Simulation summary

Within r2SCAN, SrPt$_3$Al$_2$ (P6/mmm) is found to have a density of states N(E) averaged over approximately E$_F$ ± 0.2 eV of 0.263 states/eV per atom.
Al$_3$B$_2$P$_3$N$_2$ (R3m) was studied in optB86b-vdW, where its density of states N(E) averaged over approximately E$_F$ ± 0.2 eV equals 0.114 states/eV per atom.
Within PBEsol, PtAu$_5$ (Cmmm) (-3.6% equibiaxial strain in (100)) is found to have a density of states N(E) averaged over approximately E$_F$ ± 0.2 eV of 0.275 states/eV per atom, an energy difference ΔE with respect to the unstrained lattice of 25.57 meV atom⁻¹ and a mean biaxial stress (tension positive) of -7.944 GPa.
SnAuAgIn (P4$_2$/mmc) was studied in r2SCAN, where its density of states N(E) averaged over approximately E$_F$ ± 0.2 eV equals 0.380 states/eV per atom.
Ga$_2$Al$_2$N$_3$Sb (Cm) was studied in r2SCAN, where its density of states N(E) averaged over approximately E$_F$ ± 0.2 eV equals 0.180 states/eV per atom.
Zr3Ir2AgAl3 (P-62m) was studied in MS2, where its density of states N(E) averaged over approximately E$_F$ ± 0.2 eV equals 0.279 states/eV per atom.
Within vdW-DF-cx, SnPbGe4 (Imm2) (+6.75% shear strain between [010] and [100]) is found to have a density of states N(E) averaged over approximately E$_F$ ± 0.2 eV of 0.168 states/eV per atom, an energy difference ΔE with respect to the unstrained lattice of 6.766 meV atom⁻¹ and a shear stress τ of 1.087 GPa.
Within HSE06, Lu$_3$C (Immm) is found to have a density of states N(E) averaged over approximately E$_F$ ± 0.2 eV of 0.913 states/eV per atom and a mean Fermi velocity ⟨v$_F$⟩ of 2.239 10⁵ m/s.
Within MS-B86bl, Sr$_2$CaAu (P4mm) is found to have a density of states N(E) averaged over approximately E$_F$ ± 0.2 eV of 0.886 states/eV per atom.
Cu3AuZn4 (P4/mmm) was studied in r2SCAN, where its density of states N(E) averaged over approximately E$_F$ ± 0.2 eV equals 0.241 states/eV per atom.
LaScP (I4/mmm) was studied in M06-SX, where its density of states N(E) averaged over approximately E$_F$ ± 0.2 eV equals 0.515 states/eV per atom.
Within LDA, HgSnSe (Cmme) is found to have a density of states N(E) averaged over approximately E$_F$ ± 0.2 eV of 0.123 states/eV per atom.